DFT results

| crystal | space group | theory | remark | mixing energy relative to Mg2Pd3Si and Cd2Pd3Si in the R-3m structure [meV per atom] |
|---|---|---|---|---|
| MgCdPd3Si | R3m | BEEF-vdW | doubtful: the cell and its end members may not have kept one structure | -9.430 |